DFT results

* BaZn₃In (I4mm): LDA calculated band gap 0.00 eV
* In₂Ti₂O₇ (C2/m): optB88-vdW calculated band gap 2.93 eV
* BaSrSc₂Se₆ (Cm), in the BaSrSc₂Te₆ lattice: HSE06 calculated band gap 2.99 eV
* CsRb3K2As2 (P3m1): PBEsol calculated band gap 0.00 eV
* Cu2CoSiSe4 (I-42m): HSE06 (remark: doubtful) calculated band gap 1.62 eV
* Pt₅Sn (P-62m): HSEsol calculated band gap 0.00 eV
* SnPbGe₃Si₃ (Pm), biaxial ε∥ = -2%, (001) plane: PBEsol calculated band gap 0.00 eV
* InCl3 (C2/m): HSE06+D3 calculated band gap 5.08 eV
* SbVO4 (I41/amd): HSE06 calculated band gap 2.46 eV
* CdZn₄S₃Te₂ (R3m), biaxial ε∥ = +0.75%, (11-20) plane: vdW-DF-C09 calculated band gap 0.37 eV
* Ti₂RhPtGa₂ (P-6m2), biaxial ε∥ = +2.4%, (0001) plane: sX-LDA calculated band gap 0.00 eV
* MgN₆ (Fddd): HISS (remark: doubtful: it relaxed to a cell whose proportions differ from the given one's by over 8%) calculated band gap 6.26 eV